Relaxed structures from a DFT study of these cases:
- C on O's site with added H near the interface of amorphous Al2O3 on amorphous InGa3Zn2O8
- C on O's site near the interface of amorphous Al2O3 on amorphous InGa3Zn2O8

They can include metastable forms and reference structures, such as a clean host or a free molecule. Learned potentials proposed many of the starting structures, and made any amorphous part.

A periodic cell (Al52CGa30In10O157Zn20, charge +6), relaxed in HSE06:
270
Lattice="11 0 0 0 11 0 0 0 25.3497" pbc="T T T"
Ga 8.251 3.884 0.225
O 7.771 9.361 0.223
O 0.26 9.902 0.285
In 2.47 3.888 0.41
Zn 7.244 0.259 0.549
O 5.503 7.143 0.559
Zn 3.589 0.716 0.726
Ga 5.49 5.211 0.941
Ga 9.528 9.12 0.878
O 8.867 5.472 1.038
Ga 3.442 7.292 0.952
O 3.639 5.434 1.146
In 10.906 6.193 1.147
O 5.815 3.208 1.202
O 1.51 7.709 1.162
O 8.954 2.858 1.605
O 0.37 1.041 1.725
O 3.009 2.332 1.713
Zn 10.895 2.909 1.662
Zn 1.487 9.623 1.84
O 3.224 10.337 2.01
O 8.988 10.498 2.144
O 6.259 0.372 2.245
O 0.685 4.54 2.308
O 9.829 7.773 2.253
Ga 6.057 2.124 2.623
Zn 8.227 6.452 2.62
O 3.958 7.842 2.736
O 5.999 5.531 2.757
Ga 10.313 0.367 3.045
O 7.194 8.019 3.052
Zn 8.635 3.775 3.201
Ga 5.598 7.274 3.374
In 7.322 10.009 3.431
Ga 2.864 2.003 3.468
O 0.385 9.817 3.528
Ga 3.91 9.974 3.621
O 4.685 2.572 3.911
Zn 4.816 4.621 3.936
Ga 10.657 8.078 3.853
O 7.282 2.508 3.973
Ga 1.248 4.888 4.014
O 0.95 6.789 3.958
O 10.088 1.766 4.243
O 8.743 5.343 4.196
Zn 2.824 7.171 4.257
O 2.94 0.475 4.506
O 1.77 3.011 4.498
O 5.499 9.788 4.514
O 3.12 5.242 4.643
O 3.059 8.917 5.045
Zn 1.49 10.117 5.035
O 8.594 10.684 4.978
Ga 8.409 1.546 5.115
O 5.224 7.121 5.23
Ga 5.628 2.516 5.549
O 10.087 8.156 5.572
Zn 10.982 2.818 5.676
O 5.976 4.316 5.671
O 0.574 4.742 5.796
Ga 4.727 8.78 5.983
In 8.006 5.04 6.091
O 6.804 1.274 6.211
O 8.917 2.954 6.35
In 2.546 4.006 6.373
Zn 10.929 6.504 6.412
Zn 2.84 0.822 6.543
Zn 5.003 5.801 6.664
In 9.108 9.553 6.673
O 4.193 2.333 6.827
O 1.264 10.614 6.827
O 4.565 10.481 7.048
O 1.437 2.375 7.172
O 1.403 7.427 7.271
O 7.138 9.211 7.275
Ga 6.386 10.877 7.327
O 9.351 5.911 7.364
O 3.5 5.128 7.834
O 6.641 5.81 7.764
O 4.484 7.997 7.754
Ga 1.156 9.115 7.835
O 9.086 0.261 8.07
In 8.434 2.202 8.231
Zn 2.857 6.96 8.389
O 10.365 9.088 8.502
Ga 4.737 1.965 8.595
Ga 4.082 9.744 8.744
O 6.456 1.145 8.767
In 6.415 7.758 8.802
Ga 0.895 2.568 8.874
Zn 9.73 5 8.943
O 10.188 3.126 9.092
O 2.358 9.315 9.222
Ga 6.31 4.789 9.276
O 3.785 0.647 9.393
O 4.955 3.516 9.499
O 7.78 3.738 9.542
Ga 9.961 10.764 9.613
O 5.613 9.493 9.745
O 0.64 0.875 9.844
Ga 9.859 7.854 9.843
Ga 3.516 4.612 9.868
O 8.114 7.399 9.933
O 1.836 3.731 9.979
O 5.437 6.151 10.112
O 10.671 6.254 10.127
O 2.8 6.394 10.274
Zn 6.019 0.169 10.487
Zn 2.294 10.929 10.453
O 9.223 1.067 10.883
O 10.054 9.408 10.972
In 1.193 5.403 11.228
Ga 10.905 1.655 11.42
In 8.479 3.025 11.408
Ga 4.314 6.518 11.715
Zn 7.575 6.702 11.663
O 3.646 4.742 11.889
O 3.111 10.047 11.931
O 5.741 1.149 12.029
O 10.486 3.288 12.075
O 8.006 4.859 12.164
O 1.3 0.997 12.445
O 5.856 7.298 12.366
Ga 9.767 9.103 12.767
Ga 2.31 8.825 12.941
Zn 4.449 10.948 12.895
O 3.269 1.867 13
O 8.254 8.121 13.008
C 2.032 1.889 13.052
O 0.465 5.51 13.147
O 3.268 7.293 13.078
O 0.509 8.324 13.152
O 8.2 1.844 13.446
Zn 4.116 3.947 13.55
Ga 6.364 1.884 13.562
O 1.414 2.842 13.672
O 6.094 3.683 13.734
Ga 6.495 8.374 13.672
Al 10.903 3.946 13.769
Al 7.708 4.478 13.832
O 6.002 10.148 13.964
Al 0.525 6.885 14.247
O 9.688 10.19 14.281
O 9.302 4.073 14.55
O 2.909 9.179 14.713
Ga 9.153 0.933 14.773
O 7.336 5.837 14.836
Al 3.575 7.444 15.014
O 4.096 5.651 15.084
O 5.451 1.475 15.195
O 10.117 7.245 15.228
O 5.592 7.669 15.21
O 2.011 0.887 15.322
O 1.89 6.669 15.279
O 3.166 3.352 15.493
O 0.678 4.15 15.58
Al 6.151 10.895 15.568
O 10.422 1.952 15.666
Al 1.396 2.434 15.714
Al 5.739 5.821 15.72
Al 9.819 8.999 15.666
Al 1.968 10.264 15.68
Al 2.436 5.019 15.772
Al 8.585 6.561 15.901
O 7.854 0.288 15.997
O 8.188 8.358 16.115
O 0.401 9.614 16.23
Al 4.659 2.744 16.258
Al 9.733 3.566 16.323
O 5.743 4.145 16.563
O 5.479 9.762 16.687
Al 6.53 8.277 16.792
O 8.082 2.791 16.95
O 8.917 5.136 16.932
O 3.746 7.694 17.012
O 6.702 6.439 17.187
O 2.722 10.314 17.34
Al 7.293 4.314 17.404
O 2.429 5.184 17.529
Al 7.902 1.162 17.583
O 1.506 2.423 17.623
O 4.222 1.891 17.721
Al 4.104 9.283 17.668
Al 0.828 9.558 17.981
Al 2.622 1.049 18.14
O 10.38 3.46 18.133
Al 2.665 6.835 18.134
O 1.342 7.946 18.347
O 6.48 0.561 18.39
Al 1.127 4.296 18.405
O 9.377 0.815 18.481
O 6.781 8.515 18.536
O 10.163 9.098 18.506
Al 10.906 1.785 18.567
O 0.102 5.727 18.644
O 0.904 0.207 18.651
Al 9.443 5.035 18.99
Al 7.212 6.799 18.972
O 7.504 4.692 19.098
O 8.943 6.806 19.096
Al 10.666 7.416 19.112
Al 5.122 1.47 19.286
O 4.511 9.308 19.402
Al 9.441 10.336 19.513
Al 6.355 9.938 19.619
O 3.459 6.704 19.701
O 3.34 0.845 19.752
O 1.92 4.194 20.046
O 5.939 6.342 20.096
O 0.512 1.932 20.241
O 6.002 2.76 20.201
O 7.953 10.254 20.323
Al 6.142 4.575 20.546
Al 0.984 0.185 20.58
O 5.56 0.307 20.65
Al 4.856 7.706 20.563
O 2.02 9.722 20.592
O 9.811 4.664 20.689
Al 2.972 5.438 20.819
O 0.098 7.45 20.811
Al 3.741 10.353 20.809
O 10.415 10.456 20.916
O 6.223 8.753 21.196
Al 1.357 3.019 21.274
O 4.382 4.508 21.358
Al 6.621 1.621 21.585
Al 0.074 5.769 21.609
Al 1.662 8.155 21.552
O 3.627 8.345 21.77
O 1.864 6.277 21.895
Al 7.586 9.609 21.94
O 8.285 2.33 21.964
O 7.19 4.841 22.018
Al 8.851 4.181 22.109
O 1.028 0.459 22.348
O 2.713 2.439 22.274
O 0.504 4.026 22.39
O 3.874 10.915 22.567
Al 4.172 3.338 22.669
O 9.073 9.058 22.748
Al 10.61 10.23 22.69
O 6.999 0.104 22.781
O 5.623 2.366 22.872
O 9.787 5.921 22.855
O 0.824 8.863 23.05
Al 2.496 0.855 23.114
O 5.024 6.476 23.12
Al 6.55 5.776 23.384
Al 4.21 7.957 23.403
Al 9.262 7.445 23.531
Al 5.368 10.842 23.531
Al 8.731 1.738 23.584
O 9.301 3.566 23.907
O 7.565 7.124 23.948
O 10.005 0.544 23.959
O 5.452 9.133 24.006
Al 0.061 3.994 24.057
O 4.064 3.458 24.432
O 2.93 8.042 24.602
O 2.155 0.558 24.771
Al 5.726 2.603 24.762
O 6.606 4.595 24.767
Al 1.091 8.402 24.771
O 7.531 1.971 24.872
O 5.216 0.817 24.997
O 0.937 5.189 24.971
O 10.286 7.726 24.959
Al 6.59 8.189 25.003
O 0.587 2.636 25.066
Al 0.443 0.772 25.259

A periodic cell (Al52CGa30In10O157Zn20, charge +4), relaxed in HSE06:
270
Lattice="11 0 0 0 11 0 0 0 25.3497" pbc="T T T"
Ga 8.265 3.928 0.229
O 7.755 9.373 0.236
O 0.235 9.906 0.271
In 2.475 3.908 0.396
Zn 7.194 0.263 0.55
O 5.509 7.177 0.61
Zn 3.542 0.724 0.716
Ga 9.515 9.126 0.907
Ga 5.484 5.232 0.959
Ga 3.429 7.333 0.955
O 3.632 5.462 1.118
O 8.879 5.496 1.102
O 5.771 3.212 1.189
In 10.921 6.21 1.213
O 1.49 7.718 1.161
O 8.995 2.882 1.56
Zn 10.935 2.902 1.649
O 0.351 1.022 1.718
O 2.948 2.345 1.705
Zn 1.452 9.665 1.842
O 3.28 10.163 1.798
O 8.994 10.51 2.173
O 6.263 0.411 2.268
O 9.856 7.812 2.309
O 0.686 4.523 2.367
Ga 6.083 2.177 2.639
Zn 8.26 6.483 2.699
O 5.987 5.547 2.775
O 3.932 7.814 2.752
Ga 10.308 0.398 3.088
O 7.209 8.039 3.06
Zn 8.723 3.821 3.17
Ga 5.601 7.309 3.364
Ga 2.869 2.064 3.483
Ga 3.917 9.931 3.475
In 7.337 10.037 3.457
O 0.414 9.869 3.571
O 4.68 2.65 3.889
O 7.356 2.61 3.892
Ga 10.692 8.135 3.924
Zn 4.813 4.688 3.998
O 0.919 6.776 3.974
Ga 1.231 4.866 4.081
O 3.028 0.436 4.245
O 10.087 1.829 4.265
O 8.765 5.35 4.254
Zn 2.791 7.164 4.291
O 5.486 9.707 4.423
O 1.772 2.953 4.636
O 3.078 5.229 4.696
O 3.027 8.937 5.003
Zn 1.635 10.334 5.01
O 8.618 10.748 4.989
Ga 8.363 1.618 5.101
O 5.172 7.118 5.208
Ga 5.457 2.53 5.588
O 10.086 8.205 5.637
O 5.947 4.296 5.73
Zn 10.9 2.831 5.815
O 0.54 4.729 5.841
Ga 4.666 8.803 5.921
O 6.66 1.228 5.953
In 8.01 5.007 6.147
O 8.867 2.907 6.452
In 2.472 4.003 6.489
Zn 10.89 6.509 6.48
Zn 5 5.838 6.673
In 9.258 9.731 6.727
O 1.187 10.661 6.806
O 4.062 2.39 6.861
O 4.595 10.47 6.979
Zn 2.572 0.949 7.198
O 1.436 7.45 7.188
Ga 6.372 10.925 7.18
O 9.407 5.776 7.431
O 7.298 9.369 7.38
O 1.274 2.498 7.545
O 6.669 5.925 7.696
O 4.553 8.048 7.731
O 3.487 5.203 7.849
Ga 1.139 9.117 7.774
O 9.475 0.432 8.043
Zn 2.885 7.064 8.349
In 8.475 2.218 8.419
O 6.434 1.228 8.586
Ga 4.761 2.062 8.621
O 10.427 9.121 8.56
Ga 4.191 9.776 8.687
In 6.492 7.856 8.792
O 3.516 0.795 9.041
O 2.432 9.357 9.084
Ga 6.336 4.889 9.221
Zn 9.542 5.089 9.176
Ga 0.848 2.669 9.331
O 4.972 3.617 9.489
O 7.819 3.913 9.477
O 10.137 3.177 9.616
O 5.679 9.648 9.773
Ga 9.993 10.928 9.776
Ga 3.564 4.799 9.851
O 8.16 7.358 9.931
Ga 9.883 7.944 9.899
O 5.408 6.283 9.972
O 1.879 3.949 10.119
O 10.694 6.351 10.194
O 2.807 6.638 10.242
Zn 2.329 10.889 10.308
Zn 6.711 0.237 10.385
O 0.641 0.92 10.396
O 8.56 1.004 10.454
O 9.984 9.503 11.028
In 1.296 5.661 11.319
In 8.94 2.804 11.48
Ga 4.372 6.763 11.62
Zn 7.774 6.546 11.682
O 3.755 5.013 11.771
O 3.132 10.134 11.827
O 5.809 1.005 11.877
O 8.318 4.685 12.129
O 6.019 7.22 12.31
Ga 0.956 1.229 12.4
Zn 4.807 10.524 12.519
O 10.625 2.497 12.696
C 2.417 2.489 12.847
Ga 9.843 9.09 12.826
O 3.643 2.34 12.865
O 3.366 7.559 12.996
O 8.405 7.956 13.01
O 0.502 8.171 13.032
Ga 2.2 9.054 12.965
O 0.234 5.485 13.088
O 1.884 3.564 13.301
Ga 6.274 1.875 13.397
Zn 4.322 4.235 13.384
O 8.134 1.806 13.45
O 1.028 10.751 13.475
O 6.181 3.687 13.606
Ga 6.664 8.226 13.68
Al 0.001 3.875 13.825
Al 7.818 4.369 13.777
O 6.13 10.004 13.881
Al 0.453 6.832 14.213
O 9.484 10.108 14.325
O 9.352 4.026 14.606
Ga 9.124 0.919 14.754
O 7.363 5.77 14.758
O 2.821 9.228 14.752
O 4.109 5.615 14.936
Al 3.549 7.5 14.911
O 5.442 1.422 15.07
O 1.91 6.606 15.114
O 5.597 7.605 15.148
Al 1.625 10.451 15.194
O 10.134 7.232 15.299
O 0.733 4.081 15.52
Al 6.149 10.844 15.458
O 3.121 3.309 15.63
Al 5.741 5.77 15.633
O 10.398 1.886 15.75
Al 2.48 4.992 15.69
Al 9.739 8.985 15.745
O 2.105 0.936 15.904
Al 8.588 6.497 15.855
O 7.816 0.262 15.995
Al 1.466 2.511 15.987
O 8.114 8.27 16.071
O 0.322 9.686 16.132
Al 4.658 2.66 16.176
Al 9.631 3.476 16.355
O 5.718 4.098 16.465
O 5.457 9.732 16.605
Al 6.46 8.213 16.747
O 8.864 5.098 16.929
O 3.772 7.637 16.945
O 7.995 2.763 16.969
O 6.638 6.363 17.153
Al 7.22 4.313 17.386
O 2.379 5.204 17.46
O 2.655 10.167 17.471
Al 7.854 1.12 17.573
O 4.252 1.814 17.647
Al 4.077 9.254 17.596
O 1.49 2.528 17.8
Al 0.917 9.578 17.834
Al 2.595 0.948 17.941
O 10.299 3.447 18.132
Al 2.645 6.836 18.067
O 1.291 7.912 18.238
O 6.452 0.502 18.397
Al 1.128 4.303 18.415
O 10.153 9.092 18.363
O 9.322 0.818 18.494
O 6.734 8.469 18.486
O 0.832 0.217 18.61
Al 10.859 1.789 18.599
O 0.068 5.705 18.624
Al 7.177 6.765 18.937
Al 9.412 5.023 18.955
O 8.915 6.8 19.049
Al 10.657 7.421 19.027
O 7.447 4.694 19.087
Al 5.07 1.45 19.238
O 4.51 9.287 19.364
Al 9.452 10.296 19.442
Al 6.341 9.922 19.567
O 3.291 0.85 19.662
O 3.412 6.704 19.653
O 1.885 4.218 20.064
O 5.898 6.342 20.081
O 5.951 2.754 20.179
O 0.445 1.921 20.276
O 7.956 10.189 20.266
Al 0.978 0.167 20.517
Al 6.102 4.577 20.535
Al 4.817 7.73 20.495
O 5.519 0.299 20.622
O 2.034 9.713 20.58
O 9.768 4.673 20.671
O 0.094 7.454 20.74
Al 3.731 10.406 20.723
Al 2.94 5.464 20.809
O 10.418 10.398 20.859
O 6.196 8.744 21.173
Al 1.325 3.017 21.266
O 4.349 4.527 21.357
Al 1.649 8.15 21.526
Al 6.578 1.619 21.561
Al 0.038 5.784 21.569
O 3.607 8.252 21.761
O 1.819 6.276 21.891
Al 7.567 9.598 21.894
O 8.249 2.336 21.957
O 7.159 4.846 22.013
Al 8.823 4.181 22.092
O 1.01 0.426 22.306
O 2.688 2.433 22.261
O 0.468 4.027 22.384
O 3.851 10.895 22.525
Al 10.596 10.222 22.643
O 6.964 0.093 22.736
Al 4.145 3.342 22.656
O 9.049 9.064 22.731
O 9.77 5.949 22.832
O 5.6 2.374 22.857
O 0.788 8.839 23.034
Al 2.47 0.833 23.077
O 4.995 6.421 23.239
Al 6.547 5.772 23.4
Al 4.189 7.921 23.395
Al 9.252 7.463 23.535
Al 5.339 10.82 23.503
Al 8.705 1.744 23.577
O 9.988 0.551 23.923
O 9.274 3.585 23.897
O 7.554 7.132 23.953
O 5.431 9.115 23.989
Al 0.04 3.999 24.053
O 4.051 3.457 24.418
O 2.903 8.04 24.59
O 2.124 0.566 24.737
Al 5.707 2.59 24.757
O 6.63 4.614 24.794
Al 1.066 8.402 24.767
O 7.504 1.959 24.862
O 5.186 0.804 24.972
O 0.563 2.631 25.047
O 0.901 5.18 25.005
O 10.258 7.726 24.98
Al 6.575 8.197 25.007
Al 0.413 0.771 25.237

A periodic cell (Al52CGa30In10O157Zn20, charge +4), relaxed in HSE06:
270
Lattice="11 0 0 0 11 0 0 0 25.3497" pbc="T T T"
Ga 8.262 3.908 0.154
O 7.783 9.391 0.212
In 2.471 3.864 0.34
O 0.236 9.896 0.278
O 5.461 7.135 0.353
Zn 7.18 0.261 0.6
Zn 3.539 0.691 0.698
Ga 5.485 5.226 0.903
Ga 3.42 7.298 0.91
Ga 9.518 9.14 0.909
O 3.629 5.43 1.044
O 8.826 5.507 1.017
O 1.497 7.702 1.127
O 5.795 3.224 1.172
In 10.894 6.2 1.181
O 8.979 2.891 1.522
Zn 10.911 2.9 1.61
O 0.324 1.022 1.702
O 2.935 2.326 1.676
O 3.263 10.176 1.837
Zn 1.446 9.634 1.857
O 8.954 10.517 2.189
O 6.216 0.395 2.3
O 0.612 4.525 2.341
O 9.816 7.809 2.279
Ga 6.038 2.174 2.629
Zn 8.211 6.488 2.624
O 5.953 5.568 2.713
O 3.948 7.782 2.675
O 7.147 8.067 2.972
Ga 10.285 0.411 3.08
Zn 8.683 3.817 3.123
Ga 5.578 7.303 3.374
Ga 2.794 2.071 3.461
Ga 3.89 10.008 3.52
In 7.298 10.033 3.5
O 0.374 9.866 3.554
O 4.617 2.65 3.842
O 7.321 2.61 3.859
Zn 4.739 4.685 3.907
O 0.87 6.789 3.888
Ga 10.633 8.133 3.911
Ga 1.162 4.883 4.047
Zn 2.739 7.162 4.142
O 8.673 5.358 4.185
O 2.934 0.458 4.273
O 10.023 1.819 4.274
O 5.433 9.74 4.504
O 1.701 2.989 4.591
O 3.021 5.253 4.59
O 2.972 8.908 4.938
Zn 1.566 10.293 5.038
O 8.556 10.734 5.043
Ga 8.282 1.6 5.083
O 5.186 7.125 5.197
Ga 5.353 2.538 5.56
O 10.067 8.204 5.625
O 5.865 4.304 5.659
Zn 10.779 2.875 5.822
O 0.445 4.773 5.799
O 6.534 1.205 5.887
Ga 4.553 8.75 5.931
In 7.872 4.997 6.058
O 8.722 2.893 6.438
In 2.373 4.013 6.45
Zn 10.836 6.539 6.533
Zn 4.856 5.832 6.616
O 3.957 2.372 6.802
In 9.195 9.693 6.781
O 1.104 10.531 6.837
O 4.398 10.442 7.079
Ga 6.195 10.889 7.087
Zn 2.325 0.948 7.261
O 9.217 5.849 7.319
O 7.162 9.358 7.31
O 1.416 7.314 7.43
O 1.063 2.528 7.451
O 3.446 5.148 7.733
O 4.411 7.939 7.708
O 6.49 5.866 7.754
Ga 1.103 9.021 7.89
O 9.37 0.368 8.176
In 8.291 2.167 8.376
O 10.33 8.934 8.442
O 6.242 1.183 8.516
Ga 4.575 2.031 8.55
Zn 2.768 6.684 8.679
In 6.42 7.811 8.719
Ga 4.07 9.518 8.685
Zn 9.242 5.097 9.026
O 3.006 1.299 9.118
O 2.339 9.521 9.209
Ga 0.668 2.618 9.262
Ga 5.994 4.9 9.264
O 9.938 3.201 9.369
O 7.55 3.915 9.49
O 4.818 3.491 9.636
O 5.561 9.527 9.738
Ga 9.764 7.992 9.901
Ga 9.822 0.029 9.965
O 5.16 6.361 10.02
O 8.008 7.544 9.962
O 1.722 3.846 10.197
O 10.289 6.259 10.217
Zn 6.611 0.064 10.252
Zn 2.342 0.098 10.459
O 8.295 1.046 10.482
O 0.456 1.069 10.493
O 2.133 7.027 10.624
Ga 3.431 3.682 10.798
O 10.053 9.509 11.006
O 5.029 0.861 11.155
In 0.842 5.461 11.237
In 8.639 3.071 11.294
Zn 7.949 6.69 11.735
Ga 4.586 6.594 11.767
O 3.631 4.995 12.042
Ga 2.109 8.35 11.953
O 2.669 10.11 12.018
C 4.824 1.645 12.092
O 3.721 2.322 12.123
O 10.573 3.333 12.115
O 8.207 4.878 12.194
Ga 0.244 1.629 12.39
O 6.179 7.09 12.456
O 3.63 7.726 12.889
O 0.574 8.242 13.049
O 8.499 8.221 13.005
Ga 9.967 9.38 12.985
O 10.092 0.393 13.064
O 7.879 2.382 13.196
Zn 4.191 9.74 13.199
O 0.579 5.495 13.26
Ga 6.12 2.109 13.538
Zn 4.075 4.226 13.741
Ga 6.785 8.276 13.691
O 1.119 2.401 13.815
Al 7.842 4.222 13.791
O 6.074 10.031 13.793
Al 0.043 3.914 13.883
O 5.975 3.927 13.874
Al 0.654 6.939 14.282
O 9.447 3.903 14.671
O 7.56 5.666 14.841
Ga 9.579 0.584 14.918
O 3.388 9.259 14.916
O 9.844 9.777 14.85
O 4.201 5.712 15.134
O 5.474 1.418 15.173
O 2.095 6.736 15.21
Al 3.771 7.51 15.165
O 5.82 7.575 15.19
O 3.255 3.359 15.4
Al 6.248 10.835 15.394
O 10.389 7.058 15.471
Al 1.477 2.388 15.645
O 0.873 4.154 15.604
Al 5.918 5.671 15.616
O 7.909 0.331 15.842
Al 2.503 5.054 15.816
Al 2.271 10.174 15.825
O 2.307 0.877 15.948
Al 8.803 6.374 15.882
O 10.542 1.79 15.979
Al 4.712 2.685 16.231
Al 10.119 8.726 16.234
O 8.376 8.081 16.288
O 0.83 9.361 16.342
Al 9.684 3.401 16.422
O 5.78 4.06 16.561
O 5.71 9.689 16.599
Al 6.687 8.127 16.776
O 8.051 2.726 17.01
O 8.961 5.021 17.016
O 3.962 7.633 17.104
O 6.696 6.271 17.235
Al 7.29 4.286 17.442
Al 7.907 1.061 17.511
O 2.936 10.134 17.536
O 2.558 5.179 17.573
O 4.311 1.879 17.715
O 1.584 2.508 17.699
Al 4.408 9.23 17.703
Al 2.694 1.024 17.955
Al 1.226 9.445 18.115
O 10.36 3.37 18.173
Al 2.908 6.774 18.25
O 10.29 8.962 18.259
O 6.523 0.469 18.397
O 9.41 0.67 18.374
Al 10.954 1.706 18.435
Al 1.225 4.216 18.382
O 0.974 0.17 18.545
O 1.489 7.764 18.469
O 6.818 8.426 18.53
O 0.149 5.604 18.625
Al 9.489 4.928 18.979
Al 7.276 6.724 18.962
O 7.555 4.599 19.147
O 9.014 6.733 19.1
Al 10.764 7.277 19.07
Al 5.149 1.387 19.27
O 4.647 9.333 19.433
Al 9.516 10.19 19.362
Al 6.414 9.856 19.643
O 3.388 0.78 19.697
O 3.623 6.627 19.851
O 1.959 4.16 20.073
O 0.496 1.872 20.182
O 5.994 2.732 20.185
O 6.082 6.279 20.164
O 8.06 10.115 20.259
O 2.003 9.628 20.398
Al 1.027 0.156 20.453
Al 6.219 4.516 20.531
O 5.697 0.291 20.687
O 9.836 4.625 20.712
Al 3.738 10.245 20.742
O 0.119 7.389 20.787
O 10.493 10.322 20.774
Al 3.007 5.361 20.883
Al 5.022 7.487 20.942
Al 1.329 2.96 21.23
O 6.311 8.732 21.271
O 4.436 4.454 21.432
Al 6.668 1.619 21.497
Al 1.683 8.104 21.501
Al 0.096 5.724 21.611
O 3.613 8.45 21.762
O 8.296 2.312 21.922
O 1.893 6.253 21.913
Al 7.692 9.598 21.916
O 7.202 4.782 22.049
Al 8.865 4.125 22.114
O 1.065 0.357 22.234
O 2.691 2.373 22.236
O 0.54 3.985 22.39
O 3.897 10.901 22.511
Al 4.182 3.196 22.621
Al 10.66 10.177 22.584
O 9.153 9.027 22.72
O 7.193 0.126 22.809
O 5.118 6.715 22.755
O 5.607 2.168 22.856
O 9.833 5.904 22.874
O 0.855 8.824 23.011
Al 2.49 0.785 23.055
Al 6.537 5.824 23.317
Al 4.218 8.117 23.403
Al 5.431 10.979 23.441
Al 8.611 1.544 23.511
Al 9.294 7.426 23.528
O 10.027 0.505 23.868
O 9.283 3.552 23.88
O 7.568 7.155 23.899
Al 0.034 3.971 24.041
O 5.489 9.244 23.98
O 4.079 3.411 24.37
O 2.928 8.049 24.57
O 2.122 0.521 24.711
O 6.561 4.634 24.706
Al 5.718 2.581 24.774
Al 1.072 8.399 24.754
O 7.509 1.958 24.854
O 5.21 0.808 25.009
O 0.589 2.606 25.026
O 0.901 5.154 24.993
O 10.283 7.721 24.968
Al 6.608 8.245 24.951
Al 0.413 0.752 25.219
